Compound & Space group & System & Theory & Remark & Result \\
\hline
isolated Au adatom at the B-type step (triangular microfacet) on Os(0001) & - & - & transition-state theory on PBEsol with r2SCAN+rVV10's prefactor & the same calculation in r2SCAN+rVV10 missed its lab check on barriers; only a scale, as the barrier is under 3 kT & hop frequency per pathway on the terrace at 400 °C 8.3e+10 s⁻¹ \\
TiN(100) clean surface & - & reaction GaMe3 → GaMe2* + Me* (dissociative adsorption), 1.16 nm² surface cell & rev-vdW-DF2//r2SCAN+rVV10 & r2SCAN+rVV10 missed its lab check on barriers; its electronic state is in doubt; the saddle may be that of another motion & activation energy from the adsorbed state 1.29 eV; saddle-point energy relative to the separated reactants 0.07 eV; reverse reaction barrier 0.59 eV; energetic span δE, max(E$_{j}$ − E$_{i}$) with state j after state i 1.29 eV \\
near-interfacial In vacancy in the Al$_{2}$O$_{3}$/In$_{0.5}$Ga$_{0.5}$As(001) heterostructure (As-terminated substrate) & - & 5.4 Å into In$_{0.5}$Ga$_{0.5}$As from interface 2, lower As-terminated (001) In$_{0.5}$Ga$_{0.5}$As against Al$_{2}$O$_{3}$, site bonded to 4 As & HSE06 hybrid DFT & one site in one model; a metastable level; the defect moves or rebonds away from this site; this method missed its lab check & defect transition level (+3/+2) above E$_{V}$ of In$_{0.5}$Ga$_{0.5}$As 0.03 eV; E$_{c}$ − E(+3/+2), In$_{0.5}$Ga$_{0.5}$As 0.48 eV; E$_{t}$ − E$_{v}$ (+3/+2), a-Al$_{2}$O$_{3}$ 3.62 eV; (+3/+2) charge transition level below the CBM of amorphous Al$_{2}$O$_{3}$ 1.82 eV; defect transition level (+1/0) above E$_{V}$ of In$_{0.5}$Ga$_{0.5}$As 0.49 eV; E$_{c}$ − E(+1/0), In$_{0.5}$Ga$_{0.5}$As 0.03 eV \\
Sn on the Al site at the Σ3 (111)[1-10] symmetric tilt grain boundary of CsCl-type NiAl & - & 7.04 at/nm² of solute & PBEsol + Landauer transport & the same calculation in r2SCAN missed its lab check on pure metals' clean boundaries; may not be converged & excess specific resistance relative to the clean boundary -0.051 fΩ m²; specific resistance 0.628 fΩ m²; average probability of electron reflection 40.5 %; G/A (Landauer) 0.6446 ×10¹⁵ S/m² \\
2H-MoS2 & P63/mmc & Ti on Mo's site, net spin 0 μB at charge 0 and 1 μB at charge -1 & r2SCAN meta-GGA & such energies were too low in their lab check & E$_{em}$ for electron capture at q = 0 (vertical, if radiative) 0.90 eV; E$_{abs}$ for electron photoemission to the conduction band from q = -1 (vertical) 0.91 eV; vertical optical emission energy, defect to valence band, charge -1 before capture 0.08 eV; vertical photoionization energy for hole emission from charge state 0 0.09 eV \\
a-C:H (36% H) containing one added Ge atom & - & cell average, taking the minimum-energy configuration from each cell & HSE06 on r2SCAN geometries & not checked against measurements; the glass is a bond-switching model; charge or spin leaves the guest in some cells; inside a band & (+/0) level relative to the valence band maximum -0.04 eV \\
amorphous In-Ga-Zn oxide (In:Ga:Zn = 5:1:3) & - & Ga atom (bonded to 4 O; to 5 O without the defect; 3.37 Å from the defect) at interstitial H (charge -1; as a hydroxyl; nearest metals Zn at 2.3 Å, In at 2.6 Å, Ga at 2.8 Å, In at 2.9 Å and Zn at 3.0 Å) & r2SCAN meta-GGA & such values missed their lab check; a learned potential made the glass; it may ionize in a larger cell; metals trap two of the electrons, and in HSE06 such forms are almost never as stable as charge +1 & NQCC C_Q for Ga-71 15.1 MHz; electric field gradient asymmetry parameter 0.45 \\
PtAl$_{2}$ (platinum dialuminide) & Fm-3m & C1 (fluorite) structure, fully relaxed tensile deformation in the [210] direction & r2SCAN meta-GGA & past the first instability in r2SCAN & transverse strain ε$_{⊥}$ orthogonal to [001] and the load under an applied tensile strain of 25% -6.2 %; transverse strain ε$_{⊥}$ orthogonal to [001] and the load under an applied tensile strain of 27.5% -6.6 %; transverse strain ε$_{⊥}$ orthogonal to [001] and the load under an applied tensile strain of 30% -7.2 %; transverse strain ε$_{⊥}$ orthogonal to [001] and the load under an applied tensile strain of 32.5% -7.6 %; transverse strain ε$_{⊥}$ orthogonal to [001] and the load under an applied tensile strain of 35% -8.0 %; transverse strain ε$_{⊥}$ orthogonal to [001] and the load under an applied tensile strain of 37.5% -8.4 % \\
surface reaction SiHF$_{2}$_ads → SiHF_ads + F_ads on single-crystal Ir(100) & - & - & RPBE//rev-vdW-DF2 & only an estimate, as no saddle converged; further bonds break past the saddle & E$_{a}$ from the adsorbed reactant 0.87 eV \\
O vacancy near the o-HfO$_{2}$(100)/a-SiO$_{2}$ interface & - & 3.0 Å from interface 2 on the orthorhombic HfO$_{2}$ side, site coordinated by 4 Hf & TASK & one site in one model; shallow levels aren't counted; the defect moves or rebonds away from this site; a nearby site is lower; a lower state of another sort isn't counted & stable charge state with the Fermi level at the VBM of orthorhombic HfO$_{2}$ 2 e; stable charge state (E$_{F}$ at CBM of orthorhombic HfO$_{2}$) -2 e \\
amorphous In-Ga-Zn oxide (In:Ga:Zn = 1:2:1) & - & O atom (bonded to 3 Ga; 3.23 Å from the defect) at an O vacancy (charge 0; the missing O was bonded to 2 Ga and 1 Zn; nearest metals Zn at 1.6 Å, Ga at 1.7 Å, Ga at 2.3 Å, Ga at 2.8 Å and Zn at 3.7 Å) & LAK on r2SCAN geometries & such values missed their lab check; a learned potential made the glass & nuclear quadrupole coupling constant C_Q of ¹⁷O 3.46 MHz \\
W(110)-electrode/monoclinic HfO$_{2}$(010)/W(110)-electrode structure & - & O atom (bonded to 3 Hf at 2.07 to 2.16 Å; 4.0 Å from the defect's centre; 4.4 Å into the monoclinic HfO2(010) from the electrode's outer plane) at C on O's site (1.4 Å outside the electrode's outer plane) in a stack & PBEsol ΔSCF on r2SCAN geometries & atoms' shifts narrowly missed their lab check; one small model of the interface; atoms move off their sites & O 1s CLS vs. the same atom with the defect absent -0.13 eV; initial-state term of ΔE$_{B}$(O 1s) relative to the same atom in the defect-free model -0.13 eV; final-state contribution to the O 1s core-level shift relative to the same atom without the defect 0.00 eV \\
perovskite BaTiO3 with 2 Nd for Ba and 1 Ba vacancy in 8 formula units & - & lowest arrangement found, stress-free, space group P4mm, pseudocubic axes a ≤ b ≤ c & DFT (PBEsol) & not checked against measurements; includes local shifts around the defects & mean Ti polar displacement ⟨u$_{a}$⟩ 0.000 Å; mean Ti polar displacement ⟨u$_{b}$⟩ 0.000 Å; mean Ti polar displacement ⟨u$_{c}$⟩ 0.156 Å \\
F-terminated bixbyite In$_{2}$O$_{3}$(111) (3.4 F nm⁻²) & - & ligand transfer F* + AlCl(CH3)2 → CH3* + AlFCl(CH3), which hands CH3 to a top In atom (originally bonded to 3 O and 3 F; already with 2 CH3 in place of as many F; already 2.7 Å from its original site), 1.78 nm² surface cell & rev-vdW-DF2//r2SCAN+rVV10 & r2SCAN+rVV10 missed its lab check on barriers; the barrier may be largely the molecule's release from another site; the reagent may bind far more strongly at the surface's O & activation energy from the adsorbed state 1.47 eV \\
zincblende SiGe & - & Ir$_{\mathrm{Si}}$ center, an ordered alloy, charge 0, spin 1/2, about C3v symmetry, nucleus: Si with 4 Ge at 2.39 to 2.40 Å, 4.03 Å from the atom with the most spin, mean of 3 alike & PBEsol on HSE06 geometries & the isotropic part lacks core polarization & ²⁹Si isotropic hyperfine coupling constant -26.6 MHz; anisotropic ²⁹Si hyperfine constant b (A∥ = a + 2b) -3.25 MHz \\
hydroxylated m-HfO$_{2}$(-111) with 2.3 terminal and 2.3 bridging OH groups per nm² & - & band of the Hf-O stretch of OH bonded to two Hf (mixed with the bend of OH bonded to two Hf; antisymmetric Hf-O stretch of O bonded to four Hf; the lower in wavenumber of 2 such; one mode per cell) at the reacting site before the step O-H* + O-Hf(OH)3* → (O)2Hf(OH)2* + H2O (earlier: HfCl4 binds at O-H and loses Cl as HCl, then H2O replaces the grafted group's Cl with OH, releasing HCl (three times)), cell area 1.3 nm² & DFT (PBEsol) & not checked against measurements; less sure, as it couples to atoms that were held & per-cell infrared absorption intensity for light polarized normal to the surface 1.7 km/mol \\
Al on Si's site near the interface of nitrided SiO2 on the polar faces of 4H-SiC & - & 0.5 Å into the 4H-SiC from interface 1, the Si face, (0001), of 4H-SiC against nitrided SiO2 & HSE06 hybrid DFT & one site in one model; this method missed its lab check & trap energy E$_{T}$ − E$_{V}$ for the 0/-1 transition, with E$_{V}$ of 4H-SiC 0.21 eV \\
gas-phase ligand exchange Ru(CH$_{2}$CHCH$_{2}$)$_{2}$(1,5-cyclooctadiene) + BH$_{3}$ → RuH(CH$_{2}$CHCH$_{2}$)(1,5-cyclooctadiene) + BH$_{2}$CH$_{2}$CHCH$_{2}$ & - & cod: 1,5-cyclooctadiene & PW6B95-D3(BJ)//ωB97X-D3(BJ) & not checked against measurements & ΔH of reaction at 298 K 49.7 kJ/mol \\
a-MgAl$_{2}$O$_{4}$ & - & reaction Al-O + HF → Al-F + H-O of one molecule with one Al-O bond, lowest-lying among such bonds considered & rev-vdW-DF2 on r2SCAN+rVV10 geometries & barely checked against measurements; a learned potential made the glass; probably about 0.2 eV too low, to judge by coupled cluster on molecules; the search is unsure in glasses with a metal; the molecule may have easier ways to react; the attacked bond doesn't fully break; a higher saddle may lie on the way & transition-state energy relative to the gas-phase molecule and pristine glass -0.35 eV \\
near-interface O vacancy in Al$_{2}$O$_{3}$/Ge(001) & - & in amorphous Al$_{2}$O$_{3}$, 6.0 Å from interface 1 (Al$_{2}$O$_{3}$ on the top Ge(001) surface), site bonded to 3 Al & HSE06 hybrid DFT & one site in one model & M$_{tot}$ (spin) for charge state +2 0.00 μ_B; nearest Al–Al spacing across the vacancy for q = +2 4.06 Å \\
bare rutile SnO$_{2}$(110) & - & ordered monolayer of the thiol C6HF5S (R-SH → RS* + H*, R = pentafluorophenyl, H* on a surface anion), surface density 1.86 molecules per nm², 2 in each cell & rev-vdW-DF2 & this kind of calculation missed its lab check; sensitive to the slab's thickness & film thickness from the topmost atom of the uncoated substrate to the topmost atom of the monolayer, ignoring hydrogen 3.8 Å \\
OH⁻ attack on a SiF$_{3}$-OSiH$_{3}$ cluster representing SiO$_{2}$ with Si–O bond rupture in aqueous medium & - & associative pathway, 6 additional explicit waters, etchant concentration 1 mol/L & ωB97M-V/SMD//B3LYP-D4 & this method missed its lab check & electronic energy of TS4 (H transfer) relative to the separated reactants -101.8 kJ/mol; electronic energy of the fourth intermediate (an adduct) with respect to the isolated reactants -113.0 kJ/mol; ΔE$_{el}$(TS5, Si–O cleavage) vs. separated reactants -107.3 kJ/mol; electronic energy change from the isolated reactants to the product complex -140.9 kJ/mol \\
CoAl (cobalt aluminide) & Pm-3m & atomic site-swapping disorder, Bragg–Williams S = 0.51 (1 perfect order, 0 complete disorder), ferromagnetic initial moments, no thermal vibrations, orientationally averaged, spin-up and spin-down channels conducting in parallel & LDA + Kubo-Greenwood on PBEsol geometries & not checked against measurements; spin mixing could raise it; functionals differ widely on it; a cell changed shape, which a film might not allow & residual electrical resistivity 152 μΩ·cm \\
loss of SiH$_{3}$ from adsorbed Si$_{3}$H$_{8}$, giving SiH$_{3}$SiH$_{2}$* and SiH$_{3}$*, on Si-terminated NiSi$_{2}$(111) already carrying 1.7 PF$_{3}$ per nm² & - & surface cell area 1.15 nm² & harmonic transition-state theory on optB88-vdW//rev-vdW-DF2 & the same calculation in rev-vdW-DF2 missed its lab check on clean surfaces' barriers; an adsorbed state may be short-lived; only an estimate, as no saddle converged & log10 of the reverse rate constant in s⁻¹ at 300 °C, per site at unit coverages -5.9 \\
the reaction AlHCl* → AlH* + Cl* on Al/Ru-terminated RuAl(110) & - & - & rev-vdW-DF2 & this method missed its lab check & E$_{a}$ from the adsorbed reactant 0.78 eV \\
initially bare Si(111), with adatoms and rest atoms (2×2), after adsorbing 11.7 Cl per nm² & - & removal of one surface atom as SiCl3(g), 1.53 nm² cell & rev-vdW-DF2//r2SCAN+rVV10 & not checked against measurements; a rebuilt layer, which a real surface needn't reach; an upper bound & E$_{removal}$ (easiest site found, any ligands from the surface) 1.92 eV \\
the reaction Mo(acac)3* → Mo(acac)2* + acac* on Mo(110) precovered with 11.4 Si per nm² & - & 1.75 nm² cell, acac: acetylacetonate & optB88-vdW//rev-vdW-DF2 & the same calculation in rev-vdW-DF2 missed its lab check on clean surfaces' barriers; the barrier may be far too high, as the path may not begin at the reactant's lowest pose; the path may rise further; only an estimate, as no saddle converged & E$_{a}$ from the adsorbed reactant 1.12 eV; E$_{TS}$ relative to the gas-phase reactant -0.66 eV \\
Ti(NMe2)4 adsorbed on bare GaAs(110) & - & coverage 0.74 per nm², intact & r2SCAN+rVV10 & this method missed its lab check & adsorption energy, negative when adsorption is favourable -1.59 eV \\
α-cristobalite SiO2(101) with 4.9 single silanols per nm² & - & etch step (*O)SiF3 + HF(g) + NH3(g) → *OH + NH3(g) + SiF4(g) (HF breaking the last Si-O back bond, with NH3 as the proton's relay), 1.63 nm² cell & RPBE//r2SCAN+rVV10 & r2SCAN+rVV10 missed its lab check on barriers; a barrierless path may exist; a higher saddle may lie on the way; a lower path may exist; a proton is already shared or passed in the adsorbed state; the saddle covers only a later part of the step & activation energy from the adsorbed state 0.55 eV; overall activation barrier including desorption (largest uphill energy difference from any state to a later one) 0.70 eV \\
isolated Zn adatom on Ni(100) & - & - & RPBE & - & shortest distance to an Ni atom at the transition state of the lowest-barrier hop 2.40 Å; vertical distance above the clean surface's outermost atom at the saddle of the minimum-barrier hop 2.02 Å; Bader charge at the transition state for the most favourable hop 0.19 e; abs(m$_{s}$) of the adatom from Hirshfeld partitioning, saddle point of the lowest-barrier hop 0.02 μ_B \\
amorphous Ni60Al15N25 & - & melt-quenched, begun with parallel moments & DFT (PBEsol) & some light atoms bonded to each other; a learned potential made the glass & density 6.76 g/cc \\
held-flat layered hexagonal AlN with 6.25% O substituting on the anion sublattice and 2.08% charge-compensating vacancies on the cation sublattice & - & clamped to the wurtzite phase's (0001) plane at 0% biaxial strain, Al47N45O3 cell & HSE06 on r2SCAN+rVV10 geometries & not checked against measurements & relative energy (wurtzite film = 0) 402.0 meV per formula unit \\